{"formula": "IGZO", "sg": "P2/m", "case": "iron replacing gallium, no cation disorder, net spin moment per supercell 4 μB in charge state +1 and 5 μB in charge state 0", "xc": "r2SCAN meta-GGA", "remark": "such energies were too low in their lab check", "vertical emission energy for radiative electron capture at charge state +1 [eV]": 0.39, "vertical optical transition energy for hole ionization at q = +1 [eV]": 1.40}
{"formula": "β-gallia", "sg": "C2/m", "case": "carbon replacing oxygen, on O bonded to 3 Ga at 1.91 Å on average, magnetization 1 μB per cell at charge +3 and 0 μB per cell at charge +2, not the lowest-energy form at charge +2", "xc": "r2SCAN meta-GGA", "remark": "it has rearranged away from the named sites; one charge is never the lowest (negative U); a lower electronic state was found; the host also self-traps holes; such energies were too low in their lab check", "E_em for hole capture at q = +2 (vertical, if radiative) [eV]": 0.18}
{"formula": "4H-silicon carbide", "sg": "P63mc", "case": "native silicon interstitial, total spin moment of 0 μB in the +4 charge state and 1 μB in the +3 charge state, with a metastable structure in the +4 charge state", "xc": "DD-r2SCAN", "remark": "one charge is never the lowest (negative U); an unsure charge correction; such values missed their lab check", "vertical emission energy for radiative electron capture at charge state +4 [eV]": 3.00, "vertical optical transition energy for hole ionization at q = +4 [eV]": 0.50}
{"formula": "β-Si3N4", "sg": "P63/m", "case": "Sb on Si's site, net spin 0 μB at charge +1 and 1 μB at charge 0", "xc": "DD-r2SCAN", "remark": "one charge is never the lowest (negative U); such values missed their lab check", "vertical emission energy for radiative electron capture at charge state +1 [eV]": 1.68, "vertical defect-to-conduction-band transition energy, initial charge 0 [eV]": 4.35, "E_em for hole capture at q = 0 (vertical, if radiative) [eV]": 2.61, "vertical optical transition energy for hole ionization at q = +1 [eV]": 5.27}
{"formula": "germanium", "case": "fluorine-vacancy pair (F_i–V_Ge), total magnetic moment 1 μB for q = 0 and 2 μB for q = -1", "xc": "r2SCAN meta-GGA", "remark": "the spin is unsure; depends on the cell's size; such energies were too low in their lab check", "vertical emission energy for radiative electron capture at charge state 0 [eV]": 0.23, "vertical defect-to-conduction-band transition energy, initial charge -1 [eV]": 0.32, "E_em for hole capture at q = -1 (vertical, if radiative) [eV]": 0.13, "vertical optical transition energy for hole ionization at q = 0 [eV]": 0.22}
{"formula": "α-Al2O3", "sg": "R-3c", "case": "Rh on Al's site, net spin 1 μB at charge -1 and 2 μB at charge -2", "xc": "HSE06 hybrid DFT", "remark": "such energies were too low in their lab check", "vertical emission energy for radiative electron capture at charge state -1 [eV]": 0.28, "vertical defect-to-conduction-band transition energy, initial charge -2 [eV]": 3.55, "E_em for hole capture at q = -2 (vertical, if radiative) [eV]": 4.56, "vertical optical transition energy for hole ionization at q = -1 [eV]": 7.84}
{"formula": "wurtzite GaN", "sg": "P63mc", "case": "Li on Ga's site next to interstitial H, net spin 1 μB at charge 0 and 0 μB at charge -1", "xc": "HISS", "remark": "such values missed their lab check", "vertical emission energy for radiative electron capture at charge state 0 [eV]": 2.26, "vertical defect-to-conduction-band transition energy, initial charge -1 [eV]": 3.86, "E_em for hole capture at q = -1 (vertical, if radiative) [eV]": 0.20, "vertical optical transition energy for hole ionization at q = 0 [eV]": 1.80}
{"formula": "m-hafnium dioxide", "case": "nitrogen interstitial, total magnetic moment 1 μB for q = 0 and 0 μB for q = -1", "xc": "r2SCAN meta-GGA", "remark": "the host also self-traps holes; such energies were too low in their lab check", "E_em for hole capture at q = -1 (vertical, if radiative) [eV]": 0.48, "vertical optical transition energy for hole ionization at q = 0 [eV]": 3.51}
{"formula": "silicon", "case": "hydrogen-vacancy pair (H_i–V_Si), total magnetic moment 1 μB for q = 0 and 2 μB for q = -1", "xc": "DD-r2SCAN", "remark": "the spin is unsure; such values missed their lab check", "vertical emission energy for radiative electron capture at charge state 0 [eV]": 0.19, "vertical defect-to-conduction-band transition energy, initial charge -1 [eV]": 0.59, "E_em for hole capture at q = -1 (vertical, if radiative) [eV]": 0.56, "vertical optical transition energy for hole ionization at q = 0 [eV]": 0.96}
{"formula": "α-quartz SiO2", "sg": "P3221", "case": "P on O's site, net spin 0 μB at charge +5 and 1 μB at charge +4", "xc": "HSE06 hybrid DFT", "remark": "it has rearranged away from the named sites; an unsure charge correction; such energies were too low in their lab check", "vertical emission energy for radiative electron capture at charge state +5 [eV]": 3.55, "vertical optical transition energy for hole ionization at q = +5 [eV]": 4.27}
{"formula": "zincblende GeSi", "sg": "F-43m", "case": "niobium replacing silicon, chemically ordered alloy, total spin moment of 1 μ_B in the 0 charge state and 2 μ_B in the -1 charge state", "xc": "HISS", "remark": "such values missed their lab check", "vertical emission energy for radiative electron capture at charge state 0 [eV]": 0.72, "vertical defect-to-conduction-band transition energy, initial charge -1 [eV]": 0.78, "E_em for hole capture at q = -1 (vertical, if radiative) [eV]": 0.57, "vertical optical transition energy for hole ionization at q = 0 [eV]": 0.63}
{"formula": "monoclinic zirconium oxide", "case": "tellurium replacing oxygen, O sublattice position coordinated by 4 Zr atoms, mean separation 2.21 Å, total spin magnetization 0 μB (charge state +4), 1 μB (charge state +3)", "xc": "r2SCAN meta-GGA", "remark": "it has rearranged away from the named sites; one charge is never the lowest (negative U); such energies were too low in their lab check", "vertical emission energy for radiative electron capture at charge state +4 [eV]": 0.70, "vertical defect-to-conduction-band transition energy, initial charge +3 [eV]": 3.35}